[Buckingham (force field)] brookite (O2Ti), strained +1.12% in shear between [001] and [010]: energy relative to the unstrained cell = 0.657 meV/atom, shear stress = 1.778 GPa
[MS-B86bl] Al2MoTi3 [P-3m1, #164], uniaxially strained by +1.5% along [0001], zero transverse strain: energy relative to the unstrained cell = 2.329 meV/atom, uniaxial stress, positive in tension = 3.554 GPa
[EAM (force field)] CoMo15 [Pm-3m, #221], under uniaxial strain of +0.75% in the [111] direction: energy relative to the unstrained cell = 0.756 meV/atom, uniaxial stress, positive in tension = 2.068 GPa
[r2SCAN+D3(BJ)] Bi2Sb4SeTe8 [P3m1], +2.25% shear strain between [1-100] and [11-20]: energy relative to the unstrained cell = 1.414 meV/atom, shear stress = 0.617 GPa
[PBEsol] ilmenite-type CuO3V [R-3, #148], uniaxially strained by +4.5% along [0001], zero transverse strain: energy relative to the unstrained cell = 10.90 meV/atom, uniaxial stress, positive in tension = 8.505 GPa
[MACE-MPA-0 (machine-learned potential)] Mg6GeO8 [Fm-3m], +0.8% biaxial strain in the (001) plane: energy relative to the unstrained cell = 0.986 meV/atom, mean in-plane stress, positive in tension = 1.900 GPa
[CHGNet 0.3.0+D3(BJ) (machine-learned potential)] β-GaS [P63/mmc], -1.5% uniaxial strain along [11-20]: energy relative to the unstrained cell = 0.908 meV/atom, uniaxial stress, positive in tension = -0.813 GPa
[PET-OMat-S (machine-learned potential)] Zn2Gd [Fd-3m], +2% uniaxial strain along [110], other dimensions held: energy relative to the unstrained cell = 2.555 meV/atom, uniaxial stress, positive in tension = 2.052 GPa
[PET-OMAD-S (machine-learned potential)] Al7InN2P6 [Pmm2, #25], under uniaxial strain of -1.2% in the [010] direction: energy relative to the unstrained cell = 1.095 meV/atom, uniaxial stress, positive in tension = -1.663 GPa
[PBEsol] AlInPt [P4/nmm, #129], under uniaxial strain of +2.25% in the [100] direction (remark: doubtful): energy relative to the unstrained cell = 3.245 meV/atom
[PET-OMat-S (machine-learned potential)] Ru4Sc3V [R-3m, #166], -1.5% (0001) biaxial strain: energy relative to the unstrained cell = 4.761 meV/atom, mean in-plane stress, positive in tension = -3.274 GPa
[r2SCAN+rVV10] CdGeMg2S4 [Cm, #8], +3% (001) biaxial strain, out-of-plane dimension fixed: energy relative to the unstrained cell = 17.32 meV/atom, mean in-plane stress, positive in tension = 4.607 GPa